DFT results

DFT-LDA run on ordered Al0.5Ga0.5N (P3m1) finished: hole mass (harmonic mean over directions) = 0.657 m_e
PBE+D3(BJ) run on S4Se2Sn3 (P-3m1) finished: hole mass (harmonic mean over directions) = 0.584 m_e, shear modulus (Hill average) = 21.79 GPa, Young's modulus (Hill average) = 54.08 GPa, elastic constant C11 = 117.0 GPa, elastic constant C12 = 31.63 GPa
DFT (PBE) run on Ca2FeLaO6 (R-3) finished: hole mass (harmonic mean over directions) = 4.150 m_e, largest spin moment on one atom = 2.332 μB
r2SCAN meta-GGA run on Na4O8SSe (F222), -2.4% uniaxial deformation along [100] (remark: doubtful) finished: hole mass (harmonic mean over directions) = 4.835 m_e
DFT (PBE) run on ordered Sn0.25Ge0.5Si0.25O2 (Imm2) finished: hole mass (harmonic mean over directions) = 1.474 m_e
AM05 run on ordered Cd0.25Hg0.25Zn0.5S (Cm), -2% biaxial strain parallel to (100) finished: hole mass (harmonic mean over directions) = 0.315 m_e, energy relative to the unstrained cell = 5.912 meV/atom, mean in-plane stress, positive in tension = -2.151 GPa
mBJ run on rutile zinc(II) fluoride, under uniaxial strain of +1.6% in the [100] direction, other dimensions fixed finished: hole mass (harmonic mean over directions) = 2.857 m_e
r2SCAN+rVV10 run on Sb2STe2 (R3m) finished: hole mass (harmonic mean over directions) = 0.603 m_e, shear modulus (Hill average) = 12.85 GPa, Young's modulus (Hill average) = 34.40 GPa, elastic constant C11 = 67.40 GPa, elastic constant C12 = 42.87 GPa
DFT (PBEsol) run on ordered Sn0.25Ge0.75O2 (Cmmm), -1.5% uniaxial deformation along [001] finished: hole mass (harmonic mean over directions) = 1.418 m_e
DFT (PBE) run on BrCl2Cs3 (Immm) (remark: doubtful) finished: hole mass (harmonic mean over directions) = 1.947 m_e
rev-vdW-DF2 run on ordered SnS0.5Se0.25Te0.25 (Pm) finished: hole mass (harmonic mean over directions) = 0.630 m_e
DFT-LDA run on W3MoSe8 (P-6m2), on the lattice of W3MoS8 finished: hole mass (harmonic mean over directions) = 0.806 m_e
LAK run on AuO2Sb (P3m1) (remark: doubtful) finished: hole mass (harmonic mean over directions) = 1.082 m_e
GLLB-SC run on ordered MoS0.75Se0.5Te0.75 (Pm), +3% biaxial strain parallel to (001) finished: hole mass (harmonic mean over directions) = 0.939 m_e
DFT (PBEsol) run on GaIn3N6Sc2 (Cm), +2.4% biaxial strain parallel to (001) (remark: doubtful) finished: hole mass (harmonic mean over directions) = 0.797 m_e
optB88-vdW run on H2KN (P42/ncm) (remark: doubtful) finished: hole mass (harmonic mean over directions) = 4.707 m_e
r2SCAN meta-GGA run on ordered Hf0.5Zr0.5Si0.5Ge0.5O4 (I-4m2), +3.6% biaxial strain parallel to (001) finished: hole mass (harmonic mean over directions) = 2.518 m_e
GFN1-xTB (tight binding) run on GeN4Si2 (Pm), -0.75% biaxial strain parallel to (010) finished: hole mass (harmonic mean over directions) = 1.931 m_e, energy relative to the unstrained cell = 1.512 meV/atom, mean in-plane stress, positive in tension = -2.756 GPa
TPSS run on AsBrSn (P3m1) (remark: doubtful) finished: hole mass (harmonic mean over directions) = 0.252 m_e
r2SCAN meta-GGA run on AlInMgO4 (Imma), -2.25% biaxial strain parallel to (001) finished: hole mass (harmonic mean over directions) = 1.535 m_e, energy relative to the unstrained cell = 8.585 meV/atom, mean in-plane stress, positive in tension = -5.497 GPa
DFT (PBEsol) run on Ta3VN4O4 (Cm), on the lattice of Ta3NbN4O4 (remark: doubtful) finished: hole mass (harmonic mean over directions) = 1.230 m_e
rev-vdW-DF2 run on ordered W0.25Mo0.75Te2 (Imm2), shear strain of +3% between the [001] and [010] directions finished: hole mass (harmonic mean over directions) = 1.528 m_e, energy relative to the unstrained cell = 1.464 meV/atom, shear stress = 0.604 GPa
DFT (PBEsol) run on ordered In1.5Al0.5O3 (R3) finished: hole mass (harmonic mean over directions) = 2.506 m_e
DFT-LDA run on Ge3Si3N8 (R3), +0.8% biaxial strain in the (0001) plane finished: hole mass (harmonic mean over directions) = 1.379 m_e, energy relative to the unstrained cell = 1.855 meV/atom, mean in-plane stress, positive in tension = 4.185 GPa
DFT (PBE) run on ZrSn2GeSi2N8 (Pm), -1.5% uniaxial strain along [001] (remark: doubtful) finished: hole mass (harmonic mean over directions) = 2.047 m_e
PBE+D3(BJ) run on ordered Mg0.25Cd0.25Zn0.5Te (P-4m2) finished: hole mass (harmonic mean over directions) = 0.235 m_e
LAK run on Ba2PbZr3O9 (P4/mmm), at 5 GPa (remark: doubtful) finished: hole mass (harmonic mean over directions) = 1.623 m_e
GFN1-xTB (tight binding) run on Mo4SSe7 (P3m1), -1.6% biaxial strain in the (0001) plane (remark: doubtful: it relaxed to a cell whose proportions differ from the given one's by over 8%) finished: hole mass (harmonic mean over directions) = 1.638 m_e, energy relative to the unstrained cell = 5.111 meV/atom, mean in-plane stress, positive in tension = -2.644 GPa
DFT (PBE) run on AgF2Li (P4/mmm) (remark: doubtful) finished: hole mass (harmonic mean over directions) = 1.217 m_e
rSCAN run on TiRuO3 (R3c) finished: hole mass (harmonic mean over directions) = 1.109 m_e
DFT (PBE) run on BiNaO6Zr2 (P4mm) (remark: doubtful) finished: hole mass (harmonic mean over directions) = 1.899 m_e
DFT (PBEsol) run on tetragonal Ruddlesden-Popper Hf2O7Sr3, pressurized to 6 GPa finished: hole mass (harmonic mean over directions) = 1.325 m_e